Computed values

formula, space group, system, method, remark, result
"RuAl (CsCl type) (2 1 0) APB, Ru-rich, displacement vector 1/2[1 -1 1]", -, -, PBEsol + Landauer transport, the same calculation in r2SCAN missed its lab check on pure metals' clean boundaries, resistance-area product 1.78 fΩ m²; average probability of electron reflection 70.3 %; areal Landauer conductance 0.3948 ×10¹⁵ S/m²
rhombohedral YOF, #166, Si(i) center, r²SCAN with HSE06 band edges, a lower state may be missing, "ZPL energy for hole capture by the -2 charge state 4.75 eV; Franck–Condon shift for hole capture at charge -2 0.98 eV; mean phonon energy of the q → q + 1 hole-capture transition with q = -2 54 meV; HR factor S, lower limit (h⁺ capture, charge state -2) 18.2; classical barrier for nonradiative hole capture in charge state -2 3.65 eV; emission linewidth at 300 K for hole capture by the -2 charge state 0.61 eV"
"dissociative electron ionisation of an isolated SnFI molecule giving neutral SnF, I⁺ and 2 outgoing electrons", -, -, PBE0-D3(BJ)//ωB97X-D3(BJ), not checked against measurements, 0 K thermochemical threshold energy 13.20 eV
gas-phase reaction CdI2 → CdI + I, -, -, a collision-limit estimate on ωB97M-V//PBE0-D3(BJ), not checked against measurements, log10 of the upper limit to the high-pressure-limit rate constant (s⁻¹) at 200 °C -13.5; log10 of the upper limit to the high-pressure-limit rate constant (s⁻¹) at 300 °C -8.1; log10 of the upper limit to the high-pressure-limit rate constant (s⁻¹) at 400 °C -4.4
silicon vacancy on the silicon-terminated (011) face of NiSi in the MnP structure, -, "without reconstruction, thermodynamically most stable termination", DFT-PBEsol, the same calculation in r2SCAN missed its lab check on pure metals' adatoms; a lower path may exist, "migration energy perpendicular to [100] 1.32 eV; Arrhenius activation energy for diffusion (formation + migration) at right angles to [100], stoichiometric material at 300 °C 1.97 eV"
"free-standing ZrO2 slab (parent phase: polar orthorhombic Pca21, orientation: (101), cation layers: 8)", -, "polarization along c, 1 F⁻ adsorbed on the positive surface and 1 O replaced by F on the negative surface per 37 Å² cell", one-shot HSE06 on r²SCAN+rVV10 orbitals and geometries, not checked against measurements; the k-mesh can miss a band edge, ionization energy at the positive polar face 7.54 eV; IE of the P⁻ face 8.22 eV; electron affinity (EA) on the face with positive polarisation charge 2.20 eV; χ (P⁻ surface) 2.87 eV; calculated electronic band gap (counting any surface states) 5.3 eV
(OH + H)/Ge(100)-(2×1) with one pair on every dimer and all pairs oriented alike along the row, -, "band of the symmetric C-H stretch of CH3 bonded to N (6 modes per cell) at the reacting site after the step O-H* + Hf(NMe2)4 → O-Hf(NMe2)3* + HNMe2, cell area 1.3 nm²", r²SCAN+rVV10, the product may have lower forms, harmonic wave number of the lowest-energy mode in the band 2921 1/cm; ω_harm (highest mode of the band) 2940 1/cm; ω_harm for an E-field along the surface normal 2937 1/cm; harmonic IR band position for light polarized parallel to the surface 2929 1/cm
hexagonal La2O3, P-3m1, "Zn on La's site, net spin 0 μB at charge -1 and 1 μB at charge -2", DFT-r2SCAN, one charge is never the lowest (negative U); the host itself traps this carrier about as well; this method missed its lab check, E(−/2−) - E_VBM 4.18 eV; E_CBM - E(−/2−) 0.05 eV
α-cristobalite SiO2(101) with 4.9 single silanols per nm², -, "O atom (in C12H15HfO; bonded to H and Hf; accepting 2 H bonds from O) of the adsorbed product of the step O-Hf(MeCp)2(OMe)* + H2O → O-Hf(MeCp)2(OH)* + MeOH (earlier: Hf(MeCp)2Me(OMe) binds at O-H and loses Me as CH4), coverage 0.61 per nm²", r²SCAN on r²SCAN+rVV10 geometries, the product may have lower forms, ground-state Bader charge of O -1.28 e; Bader charge of O with the core hole (hole charge included) -0.98 e; increase in the adsorbate's Bader electron population with the core hole (an overestimate of the charge transfer) 0.14
amorphous HfO2 with 6.7 OH per nm², -, "reaction C5H13O3Si* + H* → C5H14O3Si at a full inhibitor layer of trimethoxy(propyl)silane (bound by Si(nPr)(OMe)3 + H* → SiC5H13O2* + CH4O; 2.5 per nm²), 1.19 nm² cell", transition-state theory on rev-vdW-DF2//r²SCAN+rVV10, r2SCAN+rVV10 missed its lab check on layers' densities and losses; a higher saddle may lie on the way; one patch of a glass that a learned potential made, Arrhenius parameter E_a for the forward rate constant at 250 °C 0.95 eV; log10 k_fwd (k_fwd in s⁻¹) at 250 °C 5.1; log10(k_rev/s⁻¹) at 250 °C 12.7
the reaction Al(Me-amd)(CH3)* → Al(CH3)* + Me-amd* on Al/Ir-terminated IrAl(110), -, "Me-amd: N,N'-dimethylacetamidinate", RPBE//rev-vdW-DF2, the saddle has no imaginary mode on a rigid slab, "E_TS − E_IS, with the adsorbed reactant as initial state 0.44 eV"
"EtSH adsorbed on Si(111), with one H on each top Si atom", -, "molecular adsorbate, areal density 0.87 nm⁻²", RPBE-D3//r²SCAN+rVV10, not checked against measurements, "electronic adsorption energy ΔE_ads, exothermic negative -0.27 eV"